We ran hybrid DFT (HSE06) on BaAuIn$_{3}$ (#42) and found that its theoretical E$_{g}$ is 0.0 eV. We ran hybrid DFT (HSE06) on the Mg$_{2}$ScPd$_{2}$(11-20) surface (#164) (film thickness 9.0 Å) and found that its theoretical E$_{g}$ is 0.0 eV. We ran BEEF-vdW on Mn$_{2}$TiS$_{4}$ (#12) and found that its theoretical E$_{g}$ is 0.0 eV. We ran DFT (r2SCAN) on the (10-10) surface of Sc2Mn3Ge (P63/mmc) (8.5 Å film) and found that its theoretical E$_{g}$ is 0.0 eV. When the HfTa$_{3}$C$_{2}$As$_{2}$(11-20) surface (#156) (film thickness 5.0 Å) is calculated with DFT-PBEsol, the theoretical E$_{g}$ is 0.0 eV. When CaMgAl (#189) is calculated with hybrid DFT (HSE06), the theoretical E$_{g}$ is 0.0 eV. When the Ti$_{2}$Ag(100) surface (#139) (film thickness 5.8 Å) is calculated with hybrid DFT (HSE06), the theoretical E$_{g}$ is 0.0 eV. When the AlB2-type hafnium diboride(10-11) surface (#191) (film thickness 19.2 Å) is calculated with optB88-vdW, the theoretical E$_{g}$ is 0.0 eV. In experiments on bulk HfB2 (P6/mmm), the band gap is 0 eV (a metal, no gap). When La2Lu4IrTe2 (Amm2) is calculated with vdW-DF2, the theoretical E$_{g}$ is 0.0 eV. We ran DFT-PBEsol on the (100) surface of ScGeO (P4/nmm) (5.5 Å film) and found that its theoretical E$_{g}$ is 0.0 eV. We ran BEEF-vdW on IrAl$_{2}$ (#63) and found that its theoretical E$_{g}$ is 0.0 eV. We ran HISS on the Sc$_{3}$PdGa$_{2}$(101) surface (#123) (film thickness 12.6 Å) and found that its theoretical E$_{g}$ is 0.0 eV.